First-principles data

DFT-PBEsol gives TaGaOCl4 in C2 a calculated smallest direct gap of 2.306 eV.
HISS+SOC gives the (100) facet of orthorhombic FrCuO in Cmcm, orthorhombic (d_slab = 15.2 Å) a calculated smallest direct gap of 2.017 eV.
HSE06+D3(BJ) predicts that a 2D sheet of trigonal nickel diselenide in P-3m1, trigonal (layer count 1) has a calculated smallest direct gap of 1.251 eV.
HISS gives the (11-20) facet of rhombohedral Sc2PBi in R-3m, rhombohedral (d_slab = 3.8 Å) a calculated smallest direct gap of 1.551 eV.